Simulation summary

At the r²SCAN level, a Zn atom (bonded to 5 O; to 4 O without the defect; 2.62 Å from the defect) at interstitial H (charge -1; as a hydroxyl; nearest metals Ga at 2.6 Å, Zn at 2.6 Å, Zn at 2.8 Å, In at 2.9 Å and In at 3.1 Å) in amorphous InGaZnO4 (remark: such values missed their lab check; a learned potential made the glass; metals trap two of the electrons, and in HSE06 such forms are almost never as stable as charge +1) shows a quadrupole coupling C_Q of ⁶⁷Zn of 16.7 MHz and a field-gradient asymmetry η of 0.70.